First-principles data

When Mg at the Σ3 (111)[1-10] symmetric tilt grain boundary in bcc W (one solute atom per 0.70 nm²) is calculated with GGA-PBEsol (remark: the same calculation in r2SCAN missed its lab check), the segregation energy at the most stable site, relative to a substitutional site in bulk W (negative = favorable segregation) is -0.64 eV.